Task: estimate the r²SCAN+rVV10 result for Cu1 I1 (P-43m, #215).
Answer: magnetic moment per atom 0.00 μB per atom

Task: estimate the r²SCAN+rVV10 result for NaRuRhP2 (I-4m2).
Answer: magnetic moment per atom 0.00 μB per atom

Task: estimate the DFT (r2SCAN) result for Al1 Be1 Ni3 Si1 (Cmcm, #63).
Answer: magnetic moment per atom 0.00 μB per atom

Task: estimate the rev-vdW-DF2 result for NaTl3OBr2 (Imm2).
Answer: magnetic moment per atom 0.00 μB per atom

Task: estimate the DFT (r2SCAN) result for B2 C1 Pt2 Sm1 (I4mm, #107) (remark: 4f moments left out).
Answer: magnetic moment per atom 0.00 μB per atom

Q: What does DFT (r2SCAN) give for As3 Ge1 Rh1 Ru1 (Pm, #6)?
A: The magnetic moment per atom is 0.00 μB per atom.

Q: What does DFT (r2SCAN) give for Hg1 Lu2 S4 (P-1, #2)?
A: The magnetic moment per atom is 0.00 μB per atom.

Task: estimate the DFT (r2SCAN) result for Ba2 Cu1 I1 O2 (Pmmn, #59).
Answer: magnetic moment per atom 0.00 μB per atom

Task: estimate the rev-vdW-DF2 result for 1T-TiTe2.
Answer: magnetic moment per atom 0.00 μB per atom

Task: estimate the r²SCAN+rVV10 result for Ca1 Rh1 (Pm-3m, #221).
Answer: magnetic moment per atom 0.00 μB per atom

Q: What does DFT (r2SCAN) give for RePt3 (P63/mmc)?
A: The magnetic moment per atom is 0.00 μB per atom.

Q: What does DFT (r2SCAN) give for K3BaH5 (P-3m1)?
A: The magnetic moment per atom is 0.00 μB per atom.

Task: estimate the DFT (r2SCAN) result for ThCr2Si2-type BaNi2As2.
Answer: magnetic moment per atom 0.00 μB per atom

Q: What does DFT (PBE) give for rock-salt ThGe?
A: The magnetic moment per atom is 0.00 μB per atom.

Q: What does DFT (r2SCAN) give for C40 HfSn2?
A: The magnetic moment per atom is 0.00 μB per atom.

Task: estimate the DFT (PBE) result for Ac1 In3 Pd2 (P6/mmm, #191).
Answer: magnetic moment per atom 0.00 μB per atom

Q: What does DFT (r2SCAN) give for NiAs-type VP (P63/mmc)?
A: The magnetic moment per atom is 0.00 μB per atom.

Q: What does DFT (r2SCAN) give for Cu4 Si2 Zr3 (P-62m, #189)?
A: The magnetic moment per atom is 0.00 μB per atom.

Q: What does DFT (r2SCAN) give for W2CO2 (P63/mmc)?
A: The magnetic moment per atom is 0.00 μB per atom.

Q: What does DFT (r2SCAN) give for double perovskite Ca2ZnTeO6?
A: The magnetic moment per atom is 0.00 μB per atom.

Q: What does DFT (r2SCAN) give for Al1 Br4 Cu1 (P-42c, #112)?
A: The magnetic moment per atom is 0.00 μB per atom.

Q: What does DFT (PBE) give for Ba1 Ge1 Ru1 (P4/nmm, #129)?
A: The magnetic moment per atom is 0.00 μB per atom.

Task: estimate the DFT (r2SCAN) result for Al26 Mn16 Pb5 (P4/mmm, #123) (remark: the magnetic order is undecided).
Answer: magnetic moment per atom 0.00 μB per atom

Q: What does r²SCAN+rVV10 give for ZrTaTe4 (C2/m)?
A: The magnetic moment per atom is 0.00 μB per atom.

Task: estimate the DFT (r2SCAN) result for Rh1 Si3 Tb1 (I4mm, #107) (remark: 4f moments left out).
Answer: magnetic moment per atom 0.00 μB per atom

Task: estimate the DFT (r2SCAN) result for As2 Ir2 K1 (I4/mmm, #139).
Answer: magnetic moment per atom 0.00 μB per atom

Q: What does DFT (r2SCAN) give for Mg1 Ni1 Si1 (P4/nmm, #129)?
A: The magnetic moment per atom is 0.00 μB per atom.

Task: estimate the DFT (r2SCAN) result for spinel MgGa2O4 (Fd-3m, #227).
Answer: magnetic moment per atom 0.00 μB per atom

Q: What does DFT (r2SCAN) give for SiB2O5 (C2)?
A: The magnetic moment per atom is 0.00 μB per atom.

Q: What does DFT (r2SCAN) give for B1 Br1 N2 Sr2 (R-3m, #166)?
A: The magnetic moment per atom is 0.00 μB per atom.

Q: What does r²SCAN+U give for orthorhombic CaFeO3?
A: The magnetic moment per atom is 0.80 μB per atom.

Task: estimate the DFT (r2SCAN) result for Cl4 N3 Na5 (C2/m, #12).
Answer: magnetic moment per atom 0.00 μB per atom